First-principles data

Crystal, Symmetry, System, Method, Remark, Result, expt.
AlB2PAs2, Imm2, +3.6% uniaxial strain along [010], HSEsol, -, computed band gap Eg 1.13 eV, -
Au3PS4, "I-42m, tetragonal", -, MS0, -, density of electronic states g(E) within roughly 0.2 eV on either side of the Fermi level 0.044 states/eV per atom, -
SrCa2PbTeSe3, "Pm, monoclinic", -, PET-MAD-S 1.6 (machine-learned potential), -, transverse acoustic velocity vT in polycrystalline form 2.341 km s⁻¹; ΘD (elastic) 249.6 K, -
Li2MgZnN2, "R3m, rhombohedral", -, r2SCAN+D4, -, hole effective mass mh* harmonically averaged over directions 0.520 m_e, -
Ca3LaFe4C4, I4mm, -1% biaxial strain in the (100) plane, SevenNet-0 (machine-learned potential), without LO-TO splitting, highest-frequency Γ mode without LO–TO splitting 478 cm⁻¹, -
La3H2FCl6, "Cm, monoclinic", -, SevenNet-l3i5+D3(BJ) (machine-learned potential), -, formation energy from the elements -2.35 eV per atom, -
ReCoB2, Amm2, -, optB88-vdW+SOC, -, density of electronic states g(E) within roughly 0.2 eV on either side of the Fermi level 0.547 states/eV per atom, -
VS2 (vanadium(IV) sulfide), "P63mc, hexagonal", -, r2SCAN+D3(BJ), not the ground state; doubtful, theoretical density 3.736 g cm⁻³; mean nearest-neighbor separation 2.335 angstrom; lattice parameter a 3.171 angstrom; unit cell dimension c 11.74 angstrom; mean distance between the vanadium site and the 6 closest atoms 2.335 angstrom, -
Pb2FeWO6, "Fm-3m, cubic", -, PBEsol, -, softest optical mode frequency at q = 0 (negative if unstable) -126.9 cm⁻¹, -
HfTi2IrAu2Al3, "Amm2, orthorhombic", -, PBEsol+DMFT, -, largest paramagnetic-state d-shell local moment at long times 0.196 μB; largest equal-time local magnetic moment of any d shell 1.610 μB; ratio of the quasiparticle effective mass to the band mass 1.135, -
Ti3Pb, "Cmcm, orthorhombic", -, LDA, -, density of electronic states g(E) within roughly 0.2 eV on either side of the Fermi level 1.065 states/eV per atom, -
Ag2HgGeS3Se, "Cm, monoclinic", -, PBEsol, without LO-TO splitting, highest-frequency Γ mode without LO–TO splitting 358 cm⁻¹, -
BeMg4Se5, "I-4, tetragonal", -, PBEsol, -, formation energy from the elements -1.11 eV per atom, -
Ti2PdNiZn2In2, "P-4m2, tetragonal", -, PBEsol, -, volume 15.4 A^3/atom, -
Cd4SSe2Te, "R3m, rhombohedral", with the lattice vectors of Hg4SSe2Te, HSE06, -, computed band gap Eg 0.81 eV, -
Mg2SiO4 (dimagnesium silicate), "Imma, orthorhombic", -, HSE06, -, computed smallest direct gap 5.985 eV, "Mg2SiO4 (forsterite, Pnma): band gap 8.7 eV (300 K, normal-incidence specular reflectance)"